Calculated properties

Calculations on tetragonal HgCu8 (I4/mmm) with GFN1-xTB (tight binding) yield a bulk modulus of 44 GPa.
With HSE06, we obtain for MgSnCl6 (R-3) a bulk modulus of 25 GPa.
Calculations on trigonal Nb3WC2N2 (P3m1) with PET-OMat-S (machine-learned potential) yield a bulk modulus of 315 GPa.
Calculations on monoclinic Cu2CdIn2Se5 (Cm) with SevenNet-l3i5 (machine-learned potential) yield a bulk modulus of 52 GPa.